Calculations on C on O's site next to Hf on Zr's site in monoclinic ZrO2 (space group P21/c) (charge +3, spin 1/2, on the O site with 3 Zr at a mean 2.09 Å, about C1 symmetry, nucleus: Zr with 7 O at 2.09 to 2.23 Å, 2.92 Å from the atom with the most spin) with r2SCAN on HSE06 geometries (remark: the isotropic part is numerically unsure by about 3 MHz; the isotropic part lacks core polarization; in a test radical the isotropic part was over 25% off the all-electron value) yield a ⁹¹Zr isotropic hyperfine coupling constant of -7.20 MHz.